First-principles data

formula; case; functional; remark; q_IAO(Si) in the ground state [e]
Si3N4 on (001) silicon; "Si atom (bonded to 3 Si at 2.36 to 2.50 Å; 2.1 Å from the defect's centre; 8.2 Å into the Si from the other interface) at a Si vacancy (charge 0; 9.3 Å into the Si from the interface) in a stack"; hybrid DFT (HSE06); one small model of the interface; -0.02